TaF5 + CH3CH2OH → Ta(CH3CH2O)F4 + HF protolysis transition state in the gas phase, singlet path
functional: ωB97X-D3(BJ)
unsigned imaginary frequency ν_i: 266 cm^-1
Hirshfeld charge of the first reactant fragment: -0.10 e

non-crystalline SiC hydrogenated to 42 at.% H (cell formula Si40C44H60), reaction Si-C + H2S → Si-SH + H-C of one molecule with one Si-C bond, at one 1.88 Å bond picked as typical, with the attacked Si bonded to 4 C, and the leaving C to 2 H and 2 Si at angles of 107°, 108° and 111° to the bond
functional: r2SCAN+rVV10
remark: this method missed its lab check on reaction energies; the glass is a bond-switching model
ΔE_rxn (vs. free molecule + empty glass, negative = favourable): 1.65 eV

C diffusion along the coincidence interface of Rh(111) with bcc Ta(110), matched at 6:5 surface cells, rotated by 19.5°, Ta strained by -0.4% and -2.4%
functional: r²SCAN
remark: this method missed its lab check; an idealized interface; the defect probably lies lower away from the interface
energy of interstitial C above the most favourable C configuration there: 0.00 eV

otherwise clean AlSb(110), reaction Cl* + H* → HCl(g) (recombinative desorption) at two top atoms that face each other across a trough (Al-Cl and Sb-H), 1.61 nm² cell
functional: ωB97M-V//r2SCAN+rVV10
remark: not checked against measurements
energy of reaction to the separated products: 1.39 eV